Computed values

Sr₂Co₃Ge (R-3m) was studied in DFT-PBEsol, where its heat of formation equals 0.1 eV per atom.
CsLiSe (P4₂/mmc) was studied in PET-OMat-S (machine-learned potential), where its heat of formation equals -0.8 eV per atom.
Within BEEF-vdW, MgHgZn₂Te₄ (P3m1) is found to have a heat of formation of -0.4 eV per atom.
Nb₄VMo (P-3m1) was studied in MACE-MPA-0 (machine-learned potential), where its heat of formation equals 0.0 eV per atom.
BaCuZn₃ (I4mm) was studied in DFT-HSE06, where its heat of formation equals -0.1 eV per atom.
Within optB88-vdW, AlLaCu (P4/nmm) is found to have a heat of formation of -0.4 eV per atom.
Pt₂CuAl₂ (P3m1) was studied in DFT-PBEsol, where its heat of formation equals -0.7 eV per atom.
Within DFT-r2SCAN, ScAlN₂ (C2/m) is found to have a heat of formation of -1.7 eV per atom.
Within PET-OMat-S (machine-learned potential), FeNi₂Cu (P4/mmm) is found to have a heat of formation of 0.0 eV per atom.
CsSbCl6 (R-3) was studied in DFT (LDA), where its heat of formation equals -1.3 eV per atom.
Rh2CuGe (Fm-3m) was studied in DFT (LDA), where its heat of formation equals -0.4 eV per atom.
RbNaBr₂ (P4/nmm) was studied in DFT-PBEsol, where its heat of formation equals -1.7 eV per atom.
B3AlN3As (Pm) was studied in DFT-PBEsol, where its heat of formation equals -0.6 eV per atom.
Ti₂W₃C₂N₃ (P3m1) was studied in DFT-PBEsol, where its heat of formation equals -0.7 eV per atom.
Within AM05, Sn2Ge2SSe3 (R3m) (remark: doubtful: it includes the strain energy of another functional's geometry) is found to have a heat of formation of -0.3 eV per atom.
Within mBEEF, W₂Nb₂Si₃Ge (Pm) (remark: doubtful: it includes the strain energy of another functional's geometry) is found to have a heat of formation of -0.1 eV per atom.
Within LAK, Ru₂InSn (P4/mmm) is found to have a heat of formation of -0.1 eV per atom.
GaAl₂As₃ (Immm) was studied in WC (remark: doubtful: it includes the strain energy of another functional's geometry), where its heat of formation equals -0.2 eV per atom.
Within DFT-r2SCAN, Cd₄SnSe₃Te₂ (R3m) is found to have a heat of formation of -0.5 eV per atom.
Hf₂CSb (R-3m) was studied in WC (remark: doubtful: it includes the strain energy of another functional's geometry), where its heat of formation equals -0.8 eV per atom.
Ir₃Pt (P4/mmm) was studied in DFT-HSE06, where its heat of formation equals 0.0 eV per atom.
LiAgB₂O₄ (I-4) was studied in DFT-HSE06, where its heat of formation equals -1.9 eV per atom.
Within PET-OMat-S (machine-learned potential), Sr₃CuAg₂As₃ (R32) is found to have a heat of formation of -0.8 eV per atom.
BaPdSi₃ (I4mm) was studied in SevenNet-0 (machine-learned potential), where its heat of formation equals -0.5 eV per atom.
Within DFT-PBEsol, ZrNiCuAl (P6₃mc) is found to have a heat of formation of -0.5 eV per atom.
Within DFT-r2SCAN, In4Sb3Se (I-42m) is found to have a heat of formation of -0.3 eV per atom.
Within BLYP, beta-Cr₂N (remark: doubtful: it includes the strain energy of another functional's geometry) is found to have a heat of formation of -0.3 eV per atom. Experiment gives Cr2N (P-31m) a formation enthalpy of -125.5 kJ/mol (hexagonal, 298 K).
Within DFT-PBEsol, V₂Cu₃Ir₃ (P-6m2) is found to have a heat of formation of -0.2 eV per atom.
NaBaAgPbSe₄ (I-4) was studied in DFT-PBEsol, where its heat of formation equals -0.8 eV per atom.
Li₆PO₅F (F-43m) was studied in r2SCAN+D4, where its heat of formation equals -2.4 eV per atom.
Within DFT-PBEsol, Y₃GeS₂ (P-3m1) is found to have a heat of formation of -1.8 eV per atom.
Cu₂CdSnSeTe₃ (Cm) was studied in AM05 (remark: doubtful: it includes the strain energy of another functional's geometry), where its heat of formation equals -0.2 eV per atom.